Simulation summary

| Formula | Case | Theory | Remark | Activation barrier from the adsorbed reactant [eV] |
|---|---|---|---|---|
| reaction Ru(Me-amd)2(CO)2* → Ru(CH3NC(CH3)NCH2)(Me-amd)(CO)2* + H* on Ru(0001) precovered with 12.6 Si per nm² | 1.59 nm² cell, Me-amd: N,N'-dimethylacetamidinate | RPBE//rev-vdW-DF2 | the surface itself rearranges; an adsorbed state may be short-lived; the layer has a lower arrangement that the search missed; the search may have missed a lower arrangement of the layer; the reactant is unbound in this method, so this means little | 0.38 |
| *Rh(C2H4) → *Rh + *C2H4 on Rh(100) | - | r²SCAN+rVV10//rev-vdW-DF2 | the same calculation in rev-vdW-DF2 missed its lab check; an earlier saddle may be higher | 0.32 |